Compound & Case & Functional & Remark & Formation energy of the most stable site plus percolation barrier for migration, charge +1 [eV] \\
\hline
H interstitial in amorphous InGaZnO$_4$ & 168-atom sample no. 8, Fermi level at the conduction band minimum, against ½H2 & DD-PBE0 & a learned potential made the glass; the activation energy is too high, to judge by measurements; corrected for the glass's own relaxation & 0.72 \\
H interstitial in amorphous In$_2$O$_3$ & 180-atom sample no. 6, Fermi level at the conduction band minimum, against ½H2 & HISS & a learned potential made the glass; the activation energy is too high, to judge by measurements & 0.12 \\
interstitial H in amorphous Ga-Zn oxide (Ga:Zn = 1:2) & 156-atom sample no. 5, Fermi level at the conduction band minimum, against ½H2 & DFT-HSE06 & a learned potential made the glass; the activation energy is too high, to judge by measurements & 0.79 \\
H interstitial in amorphous In-Ga-Mg-O (In:Ga:Mg = 1:1:1) & 154-atom sample no. 2, Fermi level at the conduction band minimum, against ½H2 & DFT-r2SCAN & a learned potential made the glass; the activation energy is too high, to judge by measurements on In-Ga-Zn oxides & 0.46 \\
H interstitial in amorphous In-Ga-Sn-O (In:Ga:Sn = 4:1:1) & 155-atom sample no. 6, Fermi level at the conduction band minimum, against ½H2 & DD-PBE0 & a learned potential made the glass; the activation energy is too high, to judge by measurements on In-Ga-Zn oxides & 0.17 \\
H interstitial in amorphous In-Ga-Zn-O (In:Ga:Zn = 5:1:3) & 168-atom sample no. 4, Fermi level at the conduction band minimum, against ½H2 & HISS & a learned potential made the glass; the activation energy is too high, to judge by measurements & 0.19 \\
hydrogen interstitial (H_i) in amorphous Ga-Zn oxide with Ga:Zn = 5:1 & 174-atom sample no. 6, Fermi level at the conduction band minimum, against ½H2 & HSE06 (relaxed in HSE06) & a learned potential made the glass; the activation energy is too high, to judge by measurements & 1.03 \\
hydrogen interstitial (H_i) in amorphous In-Ge oxide with In:Ge = 5:1 & 155-atom sample no. 3, Fermi level at the conduction band minimum, against ½H2 & DD-PBE0 & a learned potential made the glass; the activation energy is too high, to judge by measurements on In-Ga-Zn oxides & 0.35 \\
H interstitial in amorphous In-Si-Zn-O (In:Si:Zn = 3:1:2) & 145-atom sample no. 1, Fermi level at the conduction band minimum, against ½H2 & HISS & a learned potential made the glass; the activation energy is too high, to judge by measurements on In-Ga-Zn oxides & 0.56 \\
hydrogen interstitial (H_i) in amorphous In-Mg oxide with In:Mg = 5:1 & 145-atom sample no. 5, Fermi level at the conduction band minimum, against ½H2 & HISS & a learned potential made the glass; the activation energy is too high, to judge by measurements on In-Ga-Zn oxides & -0.15 \\